Computed values

* LiZrIrNi in F-43m: GGA-PBEsol cell volume per atom 14.4 Å3/atom
* TiCu₂Ag₂Te₄ in I-42m, (001) biaxial strain, ε = +0.75%: r2SCAN0 calculated Eg^dir 2.613 eV, E_strained − E_unstrained 0.537 meV atom⁻¹, average of the two in-plane principal stresses (tension taken as positive) 0.426 GPa
* NbTiCN in P2₁/m: OFR2 DOS near EF (about ±0.2 eV) 0.328 states/eV per atom
* PdTa in P4/nmm, (001) biaxial strain, ε = -1.5%: HSE DOS near EF (about ±0.2 eV) 0.355 states/eV per atom, E_strained − E_unstrained 7.337 meV atom⁻¹, average of the two in-plane principal stresses (tension taken as positive) -4.825 GPa
* Cd₂AuZr in P4/mmm: optB88-vdW cell volume per atom 20.6 Å3/atom
* TlCaSbBr₂Cl₄ in C2, under uniaxial strain of +3% in the [001] direction, other dimensions fixed: HSE calculated Eg^dir 3.932 eV
* ZrAgKF₆ in P312: HSE12+SOC calculated Eg^dir 5.977 eV, Voigt–Reuss–Hill shear modulus 8.37 GPa, Hill-averaged Young's modulus 22.13 GPa, elastic tensor component C11 43.32 GPa, elastic tensor component C12 27.41 GPa, elastic tensor component C13 13.38 GPa
* InAl₅As₆ in P-31m, -2% strain applied along the [1-100] axis: GGA-PBEsol lowest optical-branch frequency at the BZ center (negative for an imaginary mode) 60.32 cm-1
* Sn₃Pt₃Zr₂Hf in Amm2: r2SCAN+rVV10 DOS near EF (about ±0.2 eV) 0.485 states/eV per atom
* AlAg₃ in Cmmm: r2SCAN+SOC DOS near EF (about ±0.2 eV) 0.251 states/eV per atom, average vF 10.46 10⁵ m/s
* AlCuPtTi in F-43m: AM05 cell volume per atom 14.1 Å3/atom
* BaIr2P2 in I4/mmm: PET-OMat-S (machine-learned potential) formation enthalpy -0.86 eV/atom
* TiHfMg₂O₆ in R3, -0.75% strain applied along the [0001] axis: r²SCAN ε(0) 20.6
* TaLi₃Se₄ in P-43m: PET-OMat-S (machine-learned potential) formation enthalpy -1.05 eV/atom
* ZnAu in Pnma: MACE-MPA-0 (machine-learned potential) lowest optical-branch frequency at the BZ center (negative for an imaginary mode) 40.50 cm-1
* CuTi2As3 in P-4m2: GGA-PBEsol lowest optical-branch frequency at the BZ center (negative for an imaginary mode) 87.15 cm-1